Calculations on the complex formed by a nitrogen dopant on an oxygen site and an antimony dopant on a tin site in rutile tin dioxide (P42/mnm) (charge +1, spin 1/2, about Cs symmetry, nucleus: Sn with 5 O at 2.02 to 2.07 Å and 1 N at 2.14 Å, 2.14 Å from the atom with the most spin) with DD-PBE0 on HSE06 geometries (remark: the isotropic part lacks core polarization) yield a Fermi contact term of the ¹¹⁹Sn hyperfine interaction of 235 MHz and an anisotropic part (A∥ − a)/2 of the ¹¹⁹Sn hyperfine interaction of 8.26 MHz.